Computed values

MgCd₃SeTe₃ (space group Amm2, #38), As_Se center, site fraction 1/4 / HSE / computed largest spacing between adjacent energy levels near the Fermi level 1.430 eV / computed E_gap (HOMO-LUMO) 0.000 eV
AlSb (space group F-43m) / HSE12s / computed largest spacing between adjacent energy levels near the Fermi level 1.762 eV / computed E_gap (HOMO-LUMO) 1.762 eV; vs measured: band gap 1.6 eV (sphalerite, 298 K)